DFT results

Ta3Si4Ge2 (C2, no. 5)
functional: HSE06
DOS within ~0.2 eV of E_F: 0.275 states/eV per atom

Ti2Mg5 (R-3m, no. 166)
functional: r2SCAN
formation energy per atom: 0.06 eV/atom